Calculated properties

1. L12 MgAg3 in Pm-3m: r2SCAN stiffness coefficient c<sub>11</sub> 100 GPa, stiffness coefficient c<sub>12</sub> 81.8 GPa, stiffness coefficient c<sub>44</sub> 46.1 GPa
2. trigonal Ba<sub>2</sub>SrSb<sub>2</sub> in P-3m1: r2SCAN+rVV10 energy above the ground-state hull 55 meV per atom, cohesive energy E<sub>c</sub> 3.63 eV/atom, density ρ 4.76 g cm⁻³, spin-orbit-corrected formation energy per atom -1.233 eV/atom
3. monoclinic C<sub>6</sub>H<sub>6</sub>CaCl<sub>2</sub>N<sub>2</sub>O in Pc: r2SCAN+rVV10 nearest-neighbour bond length d(N–H) 1.01 Å, nearest-neighbour bond length d(C–H) 1.08 Å, nearest-neighbour bond length d(C–O) 1.24 Å, nearest-neighbour bond length d(C–N) 1.33 Å, closest C–C contact distance 1.39 Å, nearest-neighbour bond length d(Ca–O) 2.28 Å
4. triclinic La<sub>6</sub>CrGe<sub>2</sub>Se<sub>14</sub> in P1: r2SCAN+rVV10 K/G 1.98, longitudinal sound velocity 4.04 km/s, v<sub>t</sub> 2.22 km/s, Debye velocity 2.47 km/s, Debye temperature θ<sub>D</sub> 247 K, glass limit of κ<sub>lat</sub> 0.53 W/(m K)
5. orthorhombic LaCr<sub>2</sub>CmO<sub>6</sub> in Pmc2<sub>1</sub>: r2SCAN+U electric field gradient V<sub>zz</sub> at La -11.3 ×10²¹ V/m², La-site field-gradient asymmetry parameter 0.56, La NQCC (absolute value) 56.1 MHz, highest ν<sub>NQR</sub>(La) 11.6 MHz, electric field gradient V<sub>zz</sub> at Cr 0.196 ×10²¹ V/m², Cr-site field-gradient asymmetry parameter 0.29
6. orthorhombic Sc<sub>2</sub>Rh<sub>5</sub>B<sub>4</sub> in Fmmm: r2SCAN resistivity–mean free path product along the worst axis 27.1 ×10⁻¹⁶ Ω m²
7. GaNb2F11 in Ibam: r2SCAN E<sub>f</sub> -3.1 eV/atom
8. cubic Ta<sub>3</sub>Al<sub>2</sub> in P4<sub>1</sub>32: r2SCAN color coordinate L* 80, a* (CIELAB colour) 0.00, yellowness (b*) 2, CIELAB chroma 2